monoclinic hafnia, Si incorporated on the Hf sublattice neighboring a vacant Hf site | r²SCAN (remark: the host may rearrange around Si_Hf–v_Hf(0); Si_Hf–v_Hf can rearrange into a lower defect) | metastable acceptor level (0/-) above Ev 1.16 eV